DFT results

| Crystal | Symmetry | System | Functional | Remark | Result |
|---|---|---|---|---|---|
| monoclinic Ga$_2$O$_3$ | C2/m, monoclinic | decohesion at a (100) layer of interstitial hydrogen atoms, β-gallia-type structure, axes b < c < a, β = 104°, 5.64 H per nm² or 1 per primitive cell of the plane, neutral cell, cut between atomic planes 1.83 Å apart, with O outermost on both sides, with H on the relaxed surface after cleaving | r2SCAN meta-GGA | - | Bader charge of H 0.60 e; shortest H-O distance 0.976 Å; height of H above the outermost host atom 0.95 Å |
| O vacancy filled by one H in amorphous In-Ga-Mg oxide, In:Ga:Mg atomic ratio 1:1:1 | - | charge 0, with H bonded to In at 1.81 Å, Mg at 2.00 Å, and 2.54 Å from the nearest O | r2SCAN meta-GGA | a learned potential made the glass | Bader charge of H -0.53 e |
| one hydrogen atom introduced into the amorphous Ru$_{72}$B$_{28}$ structure | - | in one cell, at the highest saddle of the easiest endless path, with nearby atoms Ru 1.67, Ru 1.69, Ru 1.75 Å away | r2SCAN meta-GGA | a learned potential made the glass | Bader charge of H -0.22 e; rough partial volume of H 3.7 Å³; largest displacement of a host atom (one of Ru) 0.22 Å |